Si dangling-bond center (•Si≡N3) with its Si replaced by Sb near the interface between SiO2 and the underlying Si3N4, within non-crystalline Si3N4, 6.8 Å from interface no. 1 by hybrid DFT (HSE06) (remark: one site in one model; this method missed its lab check) -> isotropic Sb-121 hyperfine coupling constant of the atom with the largest spin density, charge state -1 89.7 MHz